{"formula": "BaMoAsO6", "sg": "P-31c", "xc": "PBEsol", "density of electronic states g(E) within roughly 0.4 eV on either side of the Fermi level [states/eV per atom]": 0.197, "DOS spin polarization near E_F [%]": 1.93, "maximum local spin moment [μB]": 0.097}
{"formula": "Ba2LuWO6", "sg": "P4/mmm", "case": "P4/mmm order with 33% unlike pairs", "xc": "PBEsol", "cell volume per atom [A^3/atom]": 14.3}
{"formula": "Hf2TaVCr8", "sg": "P-4m2", "xc": "MACE-MPA-0 (machine-learned potential)", "cell volume per atom [A^3/atom]": 14.2}
{"formula": "Sc3Cu4Si4", "sg": "#71", "xc": "PBEsol", "cell volume per atom [A^3/atom]": 14.7}
{"formula": "LiLuS2", "sg": "#166", "case": "-4.5% biaxial strain in the (0001) plane", "xc": "TM", "electron band mass [m₀]": 0.38}
{"formula": "SrCd5Se6", "sg": "C2/m", "xc": "vdW-DF2", "remark": "doubtful: it includes the strain energy of another functional's geometry", "ΔE_f [eV per atom]": -0.78}
{"formula": "lithium chromium oxide", "sg": "#12", "case": "+1.5% biaxial strain in the (001) plane", "xc": "PBEsol", "net spin moment [Bohr magnetons per atom]": 0.00}
{"formula": "ZrPtS4", "sg": "#10", "case": "-1% uniaxial strain along [001]", "xc": "TASK", "electron band mass [m₀]": 0.49}
{"formula": "CdPtSn", "sg": "#216", "case": "on the lattice of MgPtSn", "xc": "AM05", "density of electronic states g(E) within roughly 0.2 eV on either side of the Fermi level [states/eV per atom]": 0.386, "avg. Fermi velocity v_F [10⁵ m/s]": 10.87}
{"formula": "cesium auride", "sg": "#221", "xc": "PBEsol", "average electronic part of the relative permittivity": 6.123, "mean long-wavelength refractive index": 2.474, "signed birefringence (n_ε − n_ω)": 0.000}
{"formula": "Hf3ScP2", "sg": "#115", "xc": "r2SCAN", "density of electronic states g(E) within roughly 0.2 eV on either side of the Fermi level [states/eV per atom]": 0.655}
{"formula": "LaCoH5", "sg": "Immm", "case": "at 2 GPa", "xc": "r2SCAN", "calculated band gap [eV]": 0.00}
{"formula": "Nb2MoTe6", "sg": "#12", "xc": "r2SCAN+rVV10", "ρ [g/cm³]": 7.162, "average nearest-neighbor distance [Å]": 2.727, "lattice constant a [Å]": 17.65, "unit-cell parameter b [Å]": 3.646, "unit cell dimension c [Å]": 8.124, "interaxial angle β in the conventional cell [°]": 111.7}
{"formula": "Zr3GeO8", "sg": "#121", "case": "at 1.5 GPa", "xc": "HSE12", "calculated band gap [eV]": 6.28}
{"formula": "TiPt2S2Se4", "sg": "#8", "xc": "r2SCAN+rVV10", "directionally averaged hole effective mass (harmonic mean) [m₀]": 0.651}
{"formula": "As4S3Te3", "case": "sheet, +3% biaxial strain in its plane", "xc": "LDA", "electron band mass [m₀]": 0.11}
{"formula": "In5SnSb2AsTe", "sg": "#1", "xc": "PET-OMat-S+D3(BJ) (machine-learned potential)", "ΔE_f [eV per atom]": -0.08}
{"formula": "ScAgSe2", "sg": "#156", "xc": "PBEsol", "cell volume per atom [A^3/atom]": 22.9}
{"formula": "MnFe4Pd2Ni", "sg": "#123", "xc": "LDA", "net spin moment [Bohr magnetons per atom]": 1.95}
{"formula": "La6SnPb2", "sg": "#38", "xc": "SevenNet-l3i5 (machine-learned potential)", "remark": "doubtful", "bulk modulus [GPa]": 41}
{"formula": "Y2FeAu", "sg": "#123", "case": "+0.75% biaxial strain in the (001) plane", "xc": "r2SCAN", "density of electronic states g(E) within roughly 0.2 eV on either side of the Fermi level [states/eV per atom]": 0.913, "avg. Fermi velocity v_F [10⁵ m/s]": 3.716, "DOS spin polarization near E_F [%]": -27.83}
{"formula": "Pb2SnZnSe4", "sg": "#123", "xc": "PET-MAD-S 1.6 (machine-learned potential)", "ΔE_f [eV per atom]": -0.50}
{"formula": "Pb3CdSSe3", "sg": "#99", "case": "-1% biaxial strain in the (001) plane", "xc": "PBEsol", "strain energy E_s [meV per atom]": 2.642, "mean in-plane stress (negative in compression) [GPa]": -1.557}
{"formula": "ordered ScGa0.5Al1.5", "sg": "#166", "xc": "PBEsol", "remark": "without LO-TO splitting", "highest phonon wavenumber at q = 0 (without LO–TO splitting) [cm⁻¹]": 460}
{"formula": "Na2Se5", "sg": "C2/m", "case": "+2.25% shear strain between [001] and [010]", "xc": "HSE03", "strong optical absorption onset E_onset at 10 μm⁻¹ [eV]": 1.794, "reflectivity R(λ = 589 nm) [%]": 38.93, "index of refraction at 589 nm": 4.138, "optical extinction coefficient at a wavelength of 589 nm": 0.840, "index of refraction at 193 nm": 1.434, "optical extinction coefficient at a wavelength of 193 nm": 1.193}
{"formula": "ordered Zn0.5Cd0.5Te", "sg": "#160", "xc": "PBEsol", "electron band mass [m₀]": 0.07}
{"formula": "C6H5FN2", "sg": "#2", "xc": "LDA", "electron band mass [m₀]": 3.52}
{"formula": "6R-tantalum disulfide", "sg": "#160", "case": "-2.4% uniaxial strain along [1-100]", "xc": "r2SCAN+D3(BJ)", "lattice constant a [Å]": 3.288, "unit cell dimension c [Å]": 35.82, "ρ [g/cm³]": 7.171, "average nearest-neighbor distance [Å]": 2.446, "d_min(Ta–first shell) [Å]": 2.445, "longest Ta–neighbour distance in the first coordination sphere [Å]": 2.472, "experimental value": "unstrained TaS2 (6R, R3m): a = 3.335, c = 35.85 Å; unstrained TaS2 (trigonal): density = 7.1 g/cm³ (powder, pyknometric)"}
{"formula": "Mg2CdSnSe4", "sg": "#25", "xc": "PBEsol", "cell volume per atom [A^3/atom]": 22.5}
{"formula": "NiGeS2", "sg": "#129", "xc": "r2SCAN+rVV10", "ΔE_f [eV per atom]": -0.15}
{"formula": "Li3CoC4", "sg": "Immm", "xc": "SevenNet-0 (machine-learned potential)", "lowest zone-center optical phonon frequency (negative if imaginary) [cm⁻¹]": 167.5}
{"formula": "LiHTe", "sg": "#26", "case": "+2.25% biaxial strain in the (100) plane, other dimensions held", "xc": "PBEsol", "calculated direct band gap [eV]": 1.957}